Within r2SCAN meta-GGA, Fe₂Ni (Immm, no. 71) is found to have an EFG Vzz (Fe) of 0.30 ×10²¹ V/m², an EFG asymmetry parameter η at the Fe site of 0.10, an EFG Vzz (Ni) of -4.40 ×10²¹ V/m², an EFG asymmetry parameter η at the Ni site of 0.79, a magnitude of CQ(Ni) of 17.2 MHz and a highest-frequency Ni NQR line of 9.47 MHz.
CaPdSn (Pnma, no. 62) was studied in HSE06 hybrid DFT, where its theoretical energy band gap equals 0.00 eV.
Y₂GaSn (P2₁/m, no. 11) was studied in r2SCAN meta-GGA, where its R at λ = 450 nm equals 42 %, its R at λ = 550 nm equals 44 %, its R at λ = 633 nm equals 41 % and its R at λ = 650 nm equals 41 %.
Within r²SCAN+rVV10, Ta2PtS5 (Cmcm) is found to have a V/N of 20.6 A^3/atom.
Y5Rh (C2/m) was studied in r2SCAN meta-GGA, where its largest local spin moment inside an integration sphere equals 0.36 μB.
Within r2SCAN meta-GGA, Mg3Pt (P63cm) is found to have an electronic density of states N(EF) with SO coupling of 0.44 per eV per atom and an atomization energy per atom with SOC of 3.18 eV atom⁻¹.
Rb2PtAuO4 (Amm2) was studied in r2SCAN meta-GGA, where its ΔE to next VB (same spin) equals 0.00 eV.
Within r2SCAN meta-GGA, Tm₅(BO₃)₂F₉ (C2/c, no. 15) is found to have a hole effective mass along c of 2.5 m_0 and a hole mass along the b-axis of 25 m_0.
Within r2SCAN meta-GGA, La₄FeRu₃As₄O₄ (P4̄2m, no. 111) is found to have a n(O 2p) per atom summed over filled states of 4.7 and a DOS-weighted average of E − EF over occupied O 2p states of -4.17 eV.
MnRuRh₄ (P4/mmm, no. 123) was studied in r2SCAN meta-GGA (remark: metallic, and in good metals electrons carry most of the heat), where its B/G equals 1.63, its longitudinal sound velocity vL equals 6.19 km s⁻¹, its shear wave velocity equals 3.60 km s⁻¹, its average sound speed v_avg equals 3.99 km s⁻¹, its Debye temperature θD equals 498 K and its minimum lattice thermal conductivity κ_min equals 1.3 W/m·K.
Within r²SCAN+rVV10, LaSbAs₂ (Cm, no. 8) is found to have a solar absorptance of an opaque sample of 50 %, a daylight transmission at 10 nm thickness of 22 %, a width of the energy range where the principal components of Re ε differ in sign of 0.00 eV and a mean ε2 over 800–2500 nm (interband only, no Drude term) of 18.
Within r2SCAN meta-GGA, V2WCr (F-43m) is found to have a V 3d contribution to N(EF) in states per eV per V atom of 1.12, a W 5d contribution to N(EF) in states per eV per W atom of 0.40 and a Cr 3d contribution to N(EF) in states per eV per Cr atom of 0.76.
iota-phase Ce₇O₁₂ was studied in r²SCAN+U, where its ρλ along the worst axis equals 168 ×10⁻¹⁶ Ω m² and its transport spin polarization equals 100 %.
MnNiCu₂ (I4/mmm, no. 139) was studied in r2SCAN meta-GGA, where its R at λ = 450 nm equals 56 %, its R at λ = 550 nm equals 56 %, its R at λ = 633 nm equals 55 % and its R at λ = 650 nm equals 54 %.
BeZnGe₂As₄ (I4̄2m, no. 121) was studied in HSE06 with spin–orbit coupling, where its electron effective mass equals 0.14 m_0.
Within r²SCAN+rVV10, CeNpAsO (P2₁, no. 4) is found to have a magnetization M of 1.47 μ_B/atom.
Within r²SCAN+U, La2CoCrO6 (P21/c) is found to have a shear elastic modulus of 96.0 GPa, a modulus of elasticity of 244 GPa, a Poisson's ratio ν of 0.27, a ρ of 7.02 g/cm³, a bulk modulus (K) of 178 GPa and a universal anisotropy index A^U of 0.08.
Within r2SCAN meta-GGA, Sc₄Ni₂Ru (R3̄m, no. 166) is found to have a DOS at EF of 0.53 per eV per atom.
Within r2SCAN meta-GGA, ScMnZn4 (F-43m) is found to have a magnitude of CQ(Mn) of 2.33 MHz, a highest-frequency Mn NQR line of 0.700 MHz, an EFG Vzz (Zn) of 0.19 ×10²¹ V/m², an EFG asymmetry parameter η at the Zn site of 0.34, a magnitude of CQ(Zn) of 0.558 MHz and a highest-frequency Zn NQR line of 0.164 MHz.
Within r2SCAN meta-GGA, NbCrMn₄ (F4̄3m, no. 216) is found to have an EFG Vzz (Nb) of -0.90 ×10²¹ V/m², an EFG asymmetry parameter η at the Nb site of 0.00, a magnitude of CQ(Nb) of 6.94 MHz, a highest-frequency Nb NQR line of 1.16 MHz, an EFG Vzz (Cr) of 0.17 ×10²¹ V/m² and an EFG asymmetry parameter η at the Cr site of 0.00.
Within r2SCAN meta-GGA, MnCoAs₂ (Pnnm, no. 58) is found to have a n(As 4p) per atom summed over filled states of 3.8 and a DOS-weighted average of E − EF over occupied As 4p states of -3.87 eV.
Mn3Al2B2 (Cmmm) was studied in r2SCAN meta-GGA, where its E_form equals -0.35 eV atom⁻¹.
Sc₂PtIn (P4/mmm, no. 123) was studied in r2SCAN meta-GGA, where its elastic stiffness C11 equals 138 GPa, its elastic stiffness C12 equals 70.3 GPa, its elastic stiffness C13 equals 88.0 GPa, its elastic stiffness C33 equals 87.6 GPa, its elastic stiffness C44 equals 53.9 GPa and its elastic stiffness C66 equals 51.7 GPa.
Tl2HgAuCl6 (C2/m) was studied in r²SCAN+rVV10, where its theoretical energy band gap equals 0.65 eV.